Calculated properties

Task: estimate the MS2 result for TaNb2AsO10 in Pm (remark: doubtful: it includes the strain energy of another functional's geometry).
Answer: ΔE_f -2.21 eV atom⁻¹

Q: What does r²SCAN give for orthorhombic SnZrPb2O6 in Pmm2 (remark: doubtful: it includes the strain energy of another functional's geometry)?
A: The ΔE_f is -2.22 eV atom⁻¹.

Q: What does SevenNet-l3i5 (machine-learned potential) give for orthorhombic Sn4Cu4PdAu3 in Amm2?
A: The ΔE_f is -0.15 eV atom⁻¹.

Task: estimate the rev-vdW-DF2 result for Mn3Te4 in R-3m.
Answer: ΔE_f -0.07 eV atom⁻¹

Q: What does PBE+D3(BJ) give for monoclinic BAl5P6 in Cm (remark: doubtful: it includes the strain energy of another functional's geometry)?
A: The ΔE_f is -0.45 eV atom⁻¹.

Q: What does PBEsol+D3(BJ) give for tetragonal SiO2 in I-4?
A: The ΔE_f is -2.88 eV atom⁻¹.
As measured, SiO2 (low-quartz, P3121) has a formation enthalpy of -910.6 kJ/mol, or -3.1461 eV/atom (298 K).

Q: What does PBE+U give for hexagonal Ag9GdMg2 in P63/mmc?
A: The ΔE_f is -0.11 eV atom⁻¹.

Q: What does GGA-PBEsol give for rhombohedral Zn6CuO7 in R3m?
A: The ΔE_f is -1.30 eV atom⁻¹.

Task: estimate the GGA-PBE result for tetragonal Ga3FePr in P4/mmm.
Answer: ΔE_f -0.37 eV atom⁻¹

Q: What does GGA-PBE give for trigonal SnIn6Au2 in P-3m1 (P3m1 ordered phase, 33% dissimilar pairs) (remark: doubtful: it includes the strain energy of another functional's geometry)?
A: The ΔE_f is -0.10 eV atom⁻¹.

Q: What does PET-MAD-S 1.6 (machine-learned potential) give for trigonal Ga5AlN6 in P3m1?
A: The ΔE_f is -0.84 eV atom⁻¹.

Q: What does GGA-PBEsol give for orthorhombic TaBa2ScO6 in Pmm2?
A: The ΔE_f is -3.27 eV atom⁻¹.

Task: estimate the GGA-PBEsol result for monoclinic CdZn2SnO4 in Pm.
Answer: ΔE_f -1.27 eV atom⁻¹

Task: estimate the LAK result for tetragonal NbTiCa2O6 in P4/mmm (remark: doubtful: it includes the strain energy of another functional's geometry).
Answer: ΔE_f -3.26 eV atom⁻¹

Task: estimate the SevenNet-l3i5 (machine-learned potential) result for rhombohedral In2ZnGeO6 in R-3.
Answer: ΔE_f -1.48 eV atom⁻¹

Q: What does GGA-PBEsol give for trigonal Sn2SbAuTe5 in P3m1?
A: The ΔE_f is -0.15 eV atom⁻¹.